triclinic C<sub>17</sub>H<sub>17</sub>NO<sub>5</sub> [P-1] by r²SCAN+rVV10 -> 2p-projected electron count per N site in the occupied bands 3.2, band center ε_2p − E<sub>VBM</sub> of occupied N states -5.95 eV
triclinic C<sub>26</sub>H<sub>20</sub>B<sub>2</sub>Br<sub>2</sub>N<sub>4</sub>O<sub>4</sub> [P-1] by r²SCAN+rVV10 -> enthalpy of formation -0.21 eV/atom
trigonal ZrCu<sub>2</sub>As<sub>2</sub> [P-3m1] by DFT-r2SCAN -> 4d-projected electron count per Zr site in the occupied bands 3.0, band center ε_4d − E<sub>F</sub> of occupied Zr states -3.40 eV, 3d-projected electron count per Cu site in the occupied bands 9.7, band center ε_3d − E<sub>F</sub> of occupied Cu states -3.58 eV, 4s-projected electron count per As site in the occupied bands 1.6, band center ε_4s − E<sub>F</sub> of occupied As states -12.28 eV
TiAl₂I₄Br₄ [C2/m] by r²SCAN+U+rVV10 shifted to the HSE06 gap -> long-wavelength index of refraction 1.93, electronic contribution to the dielectric constant 3.74, index of refraction at 589 nm 1.99, long-wavelength refractive-index anisotropy 0.073, birefringence at 589 nm 0.082, reciprocal dispersive power 24
triclinic CuV<sub>2</sub>Te<sub>2</sub>O<sub>10</sub> [P-1] by DFT-r2SCAN -> distance to the convex hull 1 meV per atom, atomization energy per atom 4.77 eV/atom, ρ 5.40 g/cm3, formation energy E<sub>f</sub> calculated with spin–orbit coupling (SOC) -1.687 eV/atom
orthorhombic NbIrSe<sub>4</sub> [Pmn2<sub>1</sub>] by r²SCAN+rVV10 -> modulus of elasticity in shear 22.8 GPa, E-modulus 58.6 GPa, Poisson's ratio ν 0.28, ρ 7.61 g/cm3, bulk modulus 35.2 GPa, Ranganathan–Ostoja-Starzewski anisotropy index 7.7
trigonal Nb<sub>3</sub>SBrCl<sub>6</sub> [P3m1] by r²SCAN+rVV10 -> average Bader volume per Nb atom 13.0 Å3, average Bader volume per S atom 24.7 Å3, average Bader volume per Br atom 29.2 Å3, average Bader volume per Cl atom 25.9 Å3
CaRhAs2 [Pnma] by DFT-r2SCAN -> bare Drude plasma energy 3.05 eV, lowest of the three principal unscreened plasma energies 1.29 eV, lowest volume plasmon energy E<sub>p</sub> 16.46 eV, opaque-surface solar absorptance α<sub>sol</sub> 53 %, light transmittance τ<sub>v</sub> of a 10 nm layer 26 %, bandwidth of hyperbolic dispersion 0.02 eV